According to r2SCAN meta-GGA, Fe_i diffusion in rhombohedral AlLaO3 (path: the lowest for long-range travel along one line, charge +3) (remark: rough, as the host's stress is far from linear; a rival form or path lies close; not checked against measurements) has a pressure derivative of the migration barrier, dE_m/dP of 5.4 Å3.
At the DD-r2SCAN level, an aluminum-site vacancy in zincblende AlAs (overall spin moment 1 μB when the defect charge is -2, 0 μB when it is -3) (remark: such values missed their lab check) shows a vertical transition energy for radiative electron capture, initial charge state -2 of 0.48 eV, a vertical electron photoionization energy of the defect in charge state -3 of 1.14 eV, an Eem for hole capture at q = -3 (vertical, if radiative) of 1.20 eV and a vertical photoionisation energy for hole release from charge state -2 of 1.86 eV.